With r²SCAN, we obtain for cubic NaSr4Ta3O12 (Im-3m) an enthalpy of formation of -3.14 eV atom⁻¹.